First-principles data

The band of the wag of CH2 bonded to two C (one mode per cell) at the reacting site before the step O-H* + O-Si(nPr)Cl2* → (O)2Si(nPr)Cl* + HCl (earlier: Si(nPr)Cl3 binds at O-H and loses Cl as HCl) on amorphous SiO₂ with 4.1 OH/nm² (1.5 nm² cell) was studied in r²SCAN+rVV10 (remark: such values missed their lab check in r2SCAN+rVV10; one small patch, and a learned potential made the glass), where its harmonic wavenumber equals 1355 cm⁻¹.